{"compound": "Si–Si scission by HF(aq) in SiH3-SiH3 (Si cluster model)", "system": "4 further explicit waters, etchant at 1 mol/L, associative path", "method": "r²SCAN-D4/SMD//B3LYP-D4", "remark": "this method missed its lab check; a structure keeps a stray imaginary mode", "maximum Gibbs energy rise from the reactants or any minimum to a later transition state at 25 °C [kJ mol⁻¹]": 97.7, "lg(k/s⁻¹) per bond from Eyring theory at 25 °C and c(etchant) = 1 mol/L": -4.3}
{"compound": "interstitial Si near the interface of SiO2 on Si(001) (model 3)", "system": "4.2 Å into the amorphous SiO2 from interface 1, bonded to 4 O at charge +2, bonded to 3 O + 1 Si at charge 0", "method": "DFT-HSE06", "remark": "one site in one model; the defect moves or rebonds away from this site; this method missed its lab check", "energy of the +1/0 charge transition level above the valence-band maximum of silicon [eV]": 0.08, "E_C − E_t (+1/0, Si) [eV]": 1.04, "+1/0 trap level above the valence band edge of amorphous SiO2 [eV]": 3.77, "(+1/0) charge transition level below the CBM of amorphous SiO2 [eV]": 3.70}
{"compound": "reaction Ni(Me-amd)2* → Ni(CH3NC(CH3)NCH2)(Me-amd)* + H* on Ni/Si-terminated NiSi(111) precovered with 2.6 Si per nm²", "system": "1.54 nm² cell, Me-amd: N,N'-dimethylacetamidinate", "method": "rev-vdW-DF2", "remark": "this method missed its lab check on clean surfaces' barriers; the surface itself rearranges; the saddle has no imaginary mode on a rigid slab; DFT didn't follow the whole path", "activation energy from the adsorbed reactant [eV]": 2.37}
{"compound": "GaN(10-10), with one NH2 on each top Ga and one H on each top N", "system": "etch step *NH + HI(g) → I (held as an anion, near the surface but with no covalent bond to it) + *NH-H (HI splitting its H-I bond), 0.99 nm² cell", "method": "r²SCAN+rVV10", "remark": "not checked against measurements; other bonds change too", "product energy relative to the separated reactants [eV]": -1.83}
{"compound": "free-standing (001) slab of monoclinic (P21/c) ZrO2 with 6 cation layers", "system": "2×1 cell, bare, doped with 1 Sn for Zr per 54 Å² cell, dopants in the second cation layer", "method": "one-shot HSE06 on r²SCAN+rVV10 orbitals and geometries", "remark": "not checked against measurements", "solution energy (taking up rutile SnO2 and giving off monoclinic ZrO2) [eV per Sn]": 0.316}
{"compound": "vapor-phase conversion of VCl4 and CH3 into VCl3 and CH3Cl by an abstraction mechanism", "method": "ωB97X-D3(BJ)", "r(V–Cl) of the reacting bond in the first reactant [angstrom]": 2.12, "Mayer bond order of the reacting V-Cl bond in the first reactant": 1.20, "first reactant's Hirshfeld charge on vanadium [e]": 0.34}
{"compound": "formation of NH2* and H* from NH3* on the Rh(111) slab with EtCp preadsorbed at a surface density of 1.9 nm⁻²", "system": "1.57 nm² cell", "method": "optB88-vdW//rev-vdW-DF2", "remark": "not checked against measurements", "ΔE of reaction with adsorbates at infinite separation [eV]": 0.04}
{"compound": "calcium-doped Hf0.25Zr0.75O2 in the polar Pca2_1 phase, Ca on 3.12% of cation sites with compensating V_O on 1.56% of O sites", "system": "stress-free, one quasi-random Zr24Hf7CaO63 cell, uniform polarization reversal with the polar and spacer layers swapping roles", "method": "HSE06 on r²SCAN+rVV10 geometries", "computed band gap (at the transition state) [eV]": 5.33}